Computed values

| crystal | space group | theory | remark | formation enthalpy [eV per atom] | observed |
|---|---|---|---|---|---|
| Li$_{2}$Ba$_{2}$AsBi | Ama2 | vdW-DF-C09 | doubtful: it includes the strain energy of another functional's geometry | -1.02 | - |
| indium sesquitelluride | Imm2 | BEEF-vdW | - | -0.31 | In2Te3 (F-43m): formation enthalpy -47.4 kcal/mol (298 K, combustion calorimetry) |